| Formula | Space group | Case | Method | Remark | Result |
|---|---|---|---|---|---|
| wurtzite GaN | P63mc | Ca on Ga's site next to P on N's site, charge 0, C3v symmetry, local vibrational mode: the highest of 2, 2-fold degenerate, in a phonon gap | DFT-r2SCAN | its lab check passed, but had no case like this | ω_harm 463 cm⁻¹ |
| ordered Hf0.5Zr0.5O2 | Pc, #7 | Sc_Hf–Si_Hf, polar orthorhombic phase, Hf and Zr in alternate (001) planes, charge -1, C1 symmetry, local vibrational mode: the highest of 3, mainly a stretch of O-Si | HSE06 at r2SCAN's lattice | its lab check passed, but had no case like this; the structure may be metastable in r2SCAN | ω_harm 895 cm⁻¹ |
| α-cristobalite SiO2(101) with 4.9 single silanols per nm² | - | band of the O-H stretch of weakly hydrogen-bonded OH bonded to Si (the higher in wavenumber of 2 such; 2 modes per cell) at the reacting site before the step O-H* + GaMe3 → O-GaMe2* + CH4, 1.6 nm² cell | rev-vdW-DF2 | such values missed their lab check in r2SCAN+rVV10 | intensity-weighted harmonic frequency ΣI_iω_i/ΣI_i 3622 cm⁻¹ |
| Si(110) surface with all other sites capped by H | - | loss peak (mostly the Si-H stretch of SiH bonded to three Si) in the infrared difference spectrum (after less before, reacting groups only, field normal to the surface, 20 cm-1 line width) of the step Cl* + H* → HCl(g) (at two top atoms that face each other across a trough (Ge-Cl and Ge-H)), 1.3 nm² cell | r2SCAN+rVV10 | the product may have lower forms | harmonic vibrational wavenumber ν̃ 2180 cm⁻¹ |
| β-Si3N4(0001) covered with NH2 (6.0 nm⁻²) and NH (6.0 nm⁻²) | - | band of the antisymmetric C-H stretch of CH2 bonded to C and N (mixed with the C-H stretch of CH3 bonded to N; one mode per cell) at the reacting site before the step N-Hf(NH2)(NEtMe)2* + NH3 → N-Hf(NH2)2(NEtMe)* + HNEtMe (earlier: Hf(NEtMe)4 binds at N-H and loses NEtMe as HNEtMe, then NH3 replaces the grafted group's NEtMe with NH2, releasing HNEtMe), 1.5 nm² cell | r2SCAN+rVV10 | such values missed their lab check in r2SCAN+rVV10 | harmonic vibrational wavenumber ν̃ 2899 cm⁻¹; anharmonic frequency (Morse estimate) 2761 cm⁻¹; harmonic frequency with H replaced by D 2149 cm⁻¹ |
| 2H-molybdenum disulfide | - | Cl_S–N_S, 2H polytype, at the measured lattice, charge 0, C3v symmetry, local vibrational mode: the highest of 3, 2-fold degenerate | DFT-r2SCAN | - | ω_harm 590 cm⁻¹; harmonic frequency from the reduced set of displacements used to compare functionals 592 cm⁻¹; ν̃_harm (¹⁴N → ¹⁵N at the defect's N) 571 cm⁻¹ |
| amorphous InGaZnO4 surface with 6.9 OH groups per nm² | - | band of the Ga-O stretch of O bonded to two Ga and In (mixed with the In-O stretch of O bonded to two Ga and In; one mode per cell) at the reacting site after the step O-GaMe2* + H2O → O-GaMe(OH)* + CH4 (earlier: GaMe3 binds at O-H and loses Me as CH4), 1.2 nm² cell | DFT-PBEsol | such values missed their lab check in r2SCAN+rVV10; one small patch, and a learned potential made the glass; the product may have lower forms | harmonic vibrational wavenumber ν̃ 627 cm⁻¹ |
| clean (111) surface of iridium | - | band of the Ir-F stretch of F bonded to Ir (one mode per cell) at the reacting site before the step F* + SiF3* → SiF4 (earlier: SiF4 dissociates at its bond to F), 1.0 nm² cell | r2SCAN+rVV10 | such values missed their lab check in r2SCAN+rVV10 | harmonic vibrational wavenumber ν̃ 541 cm⁻¹ |